Compound & Space group & Case & Method & Remark & Result \\
\hline
short-circuited HfN(111)/Ga0.67Sc0.33N(0001)/HfN(111) capacitor with a wurtzite film and Hf-terminated electrodes & - & 8 cation layers thick, ordered alloy with zigzag minority-cation chains, rock-salt HfN strained to match the film, single domain & r2SCAN+rVV10 & this method missed its lab check; an interface reacted; sensitive to the k-mesh; includes any change in the interface's bonding & change in the electron barrier on polarization switching (pointing away from the electrode minus toward it) 0.29 eV; effective screening length 0.011 Å \\
rhombohedral barium titanium oxide & - & Ir_{Ti} defect & DD-RSH-CAM & a charge may not be stable & zero phonon line (electron capture at charge 0) 2.79 eV; relaxation energy (electron capture at charge 0) 1.00 eV; mean phonon energy (electron capture at charge 0) 77 meV; lower bound on the Huang Rhys factor (electron capture at charge 0) 13.1; classical barrier to nonradiative capture (electron capture at charge 0) 0.79 eV; emission peak if radiative (electron capture at charge 0) 1.78 eV \\
clean Ge(001)-2×1 & - & reaction N (adatom) + Ge (top layer) → N (top layer) + Ge (adatom) (an adatom's exchange into the top layer), 2.56 nm² cell & rev-vdW-DF2//r2SCAN+rVV10 & not checked against measurements; its electronic state is in doubt; may be too high, as neighbouring dimers tilt alike at a saddle & activation barrier (largest rise from a minimum to a saddle) 0.37 eV \\
supported Sn_2 cluster on bare RuO2(110) & - & lowest-lying isomer found, unreacted with the support & PBEsol & the same calculation in r2SCAN+rVV10 missed its lab check; the program warned about an electronic state; the slab's magnetism may be an artefact & binding energy per atom against free atoms (positive if bound) 4.08 eV \\
CO on Ir(100) & - & simulation cell of 1.19 nm² in the surface plane & rev-vdW-DF2 & - & mean adsorption energy per adsorbate (negative if bound) (0.8 per nm²) -2.24 eV; mean adsorption energy per adsorbate (negative if bound) (3.4 per nm²) -2.29 eV; mean adsorption energy per adsorbate (negative if bound) (6.7 per nm²) -2.32 eV; mean adsorption energy per adsorbate (negative if bound) (8.4 per nm²) -2.22 eV; mean adsorption energy per adsorbate (negative if bound) (10.1 per nm²) -2.16 eV; mean adsorption energy per adsorbate (negative if bound) (11.8 per nm²) -2.03 eV \\
diamond(111):H at full coverage (one H per topmost C atom) & - & ordered monolayer of the alkene C10H20 (C-H* + R-CH=CH2 → C-CH2CH2R*, R = octyl), 3.65 molecules/nm², 1 per cell & rev-vdW-DF2 & this kind of calculation missed its lab check; such tilts were far too large & tilt of the tails from the surface normal 51 degrees \\
CuInP2S6-type monolayer of CuSbP2S6 & - & upward-pointing dipole, relaxed from a polar starting structure & PBEsol & not checked against measurements; another form is lower than the polar one & calculated band gap 1.72 eV \\
diamond cubic Si & Fd-3m & Bi on Si's site next to interstitial Si, net spin 1 μB at charge +2 and 0 μB at charge +1, in a metastable form at charge +2 & r²SCAN & one charge is never the lowest (negative U); the pair isn't bound at some charges; one vibration describes it poorly; from an extrapolated curve; such values missed their lab check & Huang Rhys factor (charge +1, from the geometry of charge +2) 22 \\
H2O adsorbed on Al/Co-terminated CoAl(110) precovered with 6.6 AlCl per nm² & - & 0.91 nm² cell & rev-vdW-DF2 & this method missed its lab check on clean surfaces; an adsorbed state may be short-lived & adsorption energy (negative if bound) -0.35 eV; change in adsorption energy from the clean surface (positive if weaker) 0.10 eV \\
clean NiSi(010) surface (indexed in Pnma with b as the shortest axis) & - & C atom (bonded to 2 H, N and C; one of 4 alike) of intact adsorbed Hf(NEtMe)4, coverage = 0.44/nm2 & r2SCAN ΔSCF on r2SCAN+rVV10 geometries & not checked against measurements; the thin slab distorts; the surface is metastable, as it has a lower form & initial-state part of the C 1s shift (relative to C bonded to 2 H, N and C in gaseous Hf(NEtMe)4, after adding the adsorbate-free surface's work function) 1.73 eV \\
substitutional Pb solute at the (221)[1-10] Σ9 symmetric tilt grain boundary of fcc Al & - & uniaxial tensile strain along the GB normal at 0 K with fixed transverse dimensions, one lead atom per 0.48 nm² of GB, bicrystal of 80 sites, 5.6 Å wide at its narrowest, 14 Å between GBs, strain measured from the undoped bicrystal's length & r²SCAN & not fully relaxed & radius of the largest void, to the nearest nucleus (at 21% strain) 3.8 Å; largest lateral slip between neighbouring atoms (at 21% strain) 2.5 Å \\
alpha-aluminium oxide & - & Hf_{Al}–Zn_{Al} complex, global-minimum configuration found for each charge state & r²SCAN & the supercell may bias an open shell's anisotropy; not checked against measurements & slope of the formation energy with tensile biaxial strain in the (001) plane (charge -1, Fermi level at the valence band top) -548 meV/%; slope of the formation energy with tensile strain under uniaxial stress along [100] (charge -1, Fermi level at the valence band top, minimum over orientations) -225 meV/%; slope of the formation energy with tensile strain under uniaxial stress along [100] (charge -1, Fermi level at the valence band top, maximum over orientations) -166 meV/% \\
a free-standing (111) film of 5 cation layers cut from polar orthorhombic (Pca21) HfO2 & - & polar axis c, with 1 × (O replaced by N on the positive face and H⁺ added on the negative face) per 45 Å² cell & PBEsol on r2SCAN+rVV10 geometries & not checked against measurements; sensitive to the arrangement of H & vacuum level at the polarization's positive face minus that at its negative face 0.46 eV \\
bare Mo(110) & - & ordered monolayer of the carboxylic acid C19H38O2 (R-COOH → RCOO* + ½ H2, R = octadecyl) & r2SCAN+rVV10 on rev-vdW-DF2 geometries & not checked against measurements; a small difference, which magnifies errors; at one density or more, a carboxylate has bent over, and binds through its carbon too & reaction energy per added molecule (on going from 4.09 to 4.77 per nm², negative if favourable) -3.9 eV \\
the aqueous cleavage of the Al-O bond of Al(OH)2(H2O)-OSi(OH)3 (a cluster model of a silicate of Al) by H2O2 (keeping its O-O bond) & - & 3 further explicit waters, etchant at 1 mol/L, a path on which the metal first binds the new group & r2SCAN-D4/SMD//B3LYP-D4 & this method missed its lab check; includes the metal's uptake of water; the metal may hold too few waters; forms with a further bridge, which can be much lower, were left out & Gibbs energy of the third intermediate relative to the separated reactants (with the bond whole and a new group other than water on the metal, 25 °C) 12.8 kJ/mol; Gibbs energy of the fourth transition state relative to the separated reactants (Al-O breaks, 25 °C) 30.7 kJ/mol \\
N vacancy with added Cl near the SiO2/GaN(1-100) interface & - & GaN side of interface 1, d = 0.5 Å & HSE06 & one site in one model; includes a wider rearrangement of the stack; its depth differs with its charge; this method missed its lab check & transition level above valence band of GaN (+2/0) 2.34 eV \\
tetragonal dimolybdenum nitride & I41/amd & Re_{i} defect & r²SCAN & - & Bader charge of Re -0.43 e; magnetic moment of Re 0 μB; relaxation volume 23.4 Å³; shortest Re-N distance 2.13 Å; shortest Re-Mo distance 2.30 Å \\
the reaction Rh(Cp)* → Rh(cyclo[CCHCHCHCH])* + H* on Rh(100) & - & - & harmonic transition-state theory on rev-vdW-DF2 & this method missed its lab check on barriers; an adsorbate's ring lies on the surface, and has nearly left its metal & log10 of the backward rate constant in s⁻¹ (300 °C, per site at unit coverages) 4.6 \\
reaction Ni2Al3(s) + Ni(EtCp)2(g) → 3 NiAl(s) + 19/2 C(s) + 9/2 CH4(g) & - & - & r2SCAN+rVV10//rev-vdW-DF2 & this method missed its lab check, putting depositions too far uphill & electronic reaction energy -6.47 eV; reaction free energy with each gas at 1 bar (200 °C) -8.59 eV; reaction free energy with each gas at 1 bar (300 °C) -8.97 eV; reaction free energy with each gas at 1 bar (400 °C) -9.34 eV \\
Ge(100)(2×1) with 0.5 ML OH and 0.5 ML H paired on each dimer, with OH confined to one side of the row & - & Si atom (in HISi; bonded to H and I, and to 2 O of the surface) of reacted SiH2I2 (split into H3IO2Si (with H2O2 from the slab, with no bond to the surface), H (on Ge) and I (on Ge)), coverage = 0.78/nm2 & HSE06 ΔSCF on r2SCAN+rVV10 geometries & not checked against measurements; other products may be lower & core-level Si 2p3/2 binding-energy shift (relative to Si bonded to 2 H and 2 I in gaseous SiH2I2) -1.14 eV \\
Mg-doped BP (F-43m, 3.12% of B sites substituted, 1.3×10²¹ cm⁻³) & - & neutral dopants arranged periodically, cell fixed to the undoped r2SCAN cell & r²SCAN & not checked against measurements & mean linear lattice strain if the cell were freed 0.829 %; linear lattice strain per dopant density 6.19 Å³; calculated change in the band gap from the dopants' lattice strain alone 0.034 eV \\
aqueous conversion of [CuF(H2O)5]²⁺ (octahedral, triplet) to [CuF(H2O)5]²⁺ (octahedral, singlet) & - & - & ωB97M-V/SMD//B3LYP-D4 with no outer waters & not checked against measurements & standard Gibbs energy change at 25 °C 69.7 kJ/mol \\
gaseous YCl2(OSiMe3) & - & name: dichloro(trimethylsiloxo)yttrium & binary-encounter-Bethe (BEB) theory on G0W0 levels//ωB97X-D3(BJ) & not checked against measurements & electron-impact ionization rate coefficient (Maxwellian electrons, kT = 2 eV) 5.1e-16 m³/s; electron-impact ionization rate coefficient (Maxwellian electrons, kT = 3 eV) 4.8e-15 m³/s; electron-impact ionization rate coefficient (Maxwellian electrons, kT = 5 eV) 3.4e-14 m³/s; electron-impact ionization rate coefficient (Maxwellian electrons, kT = 10 eV) 1.8e-13 m³/s \\
substitutional Na on the Mo site in amorphous MoN & - & site-averaged & r²SCAN & not checked against measurements; a learned potential made the glass; only 2 sites gave a value; sites were chosen for an easy hop of the host's atom & binding energy to a neighbouring Mo vacancy (positive if they attract) 0.84 eV \\
interstitial O in amorphous InGaZnO4 of low density (5.53 g/cm³) & - & at a site where it rests at charge 0 as a peroxide ion, with O bonded to Ga at 1.94 Å, In at 2.19 Å, and O bonded to Ga at 2.02 Å, In at 2.14 Å, Fermi level at the conduction band minimum, against ½O2 & HSE06 & a learned potential made the glass; not checked against measurements, and a related check on crystals missed; one site in one model & formation energy (charge 0) 0.90 eV; formation energy (charge -2) -1.36 eV \\
(0001)-oriented β-Si3N4 with surface concentrations of 6.0 × 10¹⁴ NH2/cm² and 6.0 × 10¹⁴ NH/cm² & - & C atom (in a molecule with no bond to the surface; bonded to 2 H, C and Ru; one of 2 alike) of intact adsorbed (2,4-dimethylpentadienyl)(ethylcyclopentadienyl)ruthenium, coverage = 0.67/nm2 & r2SCAN ΔSCF on r2SCAN+rVV10 geometries & its lab check passed, but had no case like this & core-level C 1s binding energy (from the vacuum level of the adsorbate-free surface, calibrated to one measured line) 288.34 eV \\
aqueous-phase Ge–H bond breaking by the NH2O⁻ ion in GeH2(GeH3)-H (a molecular model of germanium) & - & 1 M etchant, 3 more waters treated explicitly, associative channel & ωB97M-V/SMD//B3LYP-D4 & this method missed its lab check; ωB97M-V's barriers for Ge and SiGe are far above those from measured etch rates & Gibbs energy barrier at 25 °C (largest rise from the reactants or any minimum reached first) 119.9 kJ/mol; log10 of the Eyring rate per bond in s⁻¹ (25 °C, 1 mol/L of etchant) -8.2; log10 of the second-order Eyring rate constant per bond in L mol⁻¹ s⁻¹ (25 °C, dilute limit) -8.2 \\
Sr-substituted m-phase HfO2 (P21/c) with a Sr cation fraction of 6.25% and a compensating O-vacancy fraction of 3.12% & - & coherent with the (001) plane of the polar phase at 0% biaxial strain, in its own most stable orientation, one SQS supercell (Hf30Sr2O62) & PBEsol & not checked against measurements & energy relative to the polar Pca21 film -11.5 meV per formula unit \\
amorphous In-Zn oxide (In:Zn = 2:1) & - & O atom (bonded to 4 In; 3.89 Å from the defect) at an O vacancy holding one H (charge +1; as H on metal; the missing O was bonded to 4 In; nearest metals In at 2.1 Å, In at 2.2 Å, In at 2.4 Å, In at 2.8 Å and Zn at 3.7 Å) & r²SCAN & not checked against measurements; a learned potential made the glass; the structure isn't a minimum in HSE06; without the cell's charged background, about 0.2 eV higher per unit of positive charge; with the core hole its sign may differ & initial-state O 1s binding-energy shift (relative to its element's mean in the defect-free film) -0.13 eV; initial-state O 1s binding-energy shift (relative to the same atom without the defect) 0.11 eV \\
AlN(10-10), with one OH on each top Al and one H on each top N & - & those unreacted N-H bonds that were held in place (5 per cell) around the step O-H* + HfCl4 → O-HfCl3* + HCl, 0.9 nm² cell & finite-field PBEsol & not checked against measurements; the product may have lower forms; each bond is taken as a local mode & summed infrared intensity of their stretches (after the step, field normal to the surface) 131 km/mol \\
amorphous In3GaZn2O8 with an amorphous Al2O3 overlayer & - & O atom (bonded to 1 H at 0.97 Å and 2 In at 2.10 to 2.15 Å; bonded to the added H; 1.1 Å into the amorphous In3GaZn2O8 from the interface) at an O vacancy with added 2 H (charge +4; 2.3 Å into the amorphous In3GaZn2O8 from the interface) in a stack & PBEsol ΔSCF on HSE06 geometries & atoms' shifts narrowly missed their lab check; one small model of the interface; includes a wider rearrangement of the stack; an unsure alignment; the passivant doesn't stay bonded at the defect; the defect has rebonded away from its first site & core-level O 1s binding-energy shift (relative to the same atom without the defect) 2.57 eV; initial-state part of the O 1s shift (relative to the same atom without the defect) 2.20 eV; final-state (screening) part of the O 1s shift (relative to the same atom without the defect) 0.37 eV \\
SiH2I2 adsorbed on bare GaAs(110) & - & coverage 0.74 per nm², reacted: split into SiH2I (on As) and I (on Ga), 1 I-Si bond opened & HSE06-D3//r2SCAN+rVV10 & the same calculation in r2SCAN+rVV10 missed its lab check; other products may be lower & reactive adsorption energy from the gas (negative if exothermic) -2.17 eV \\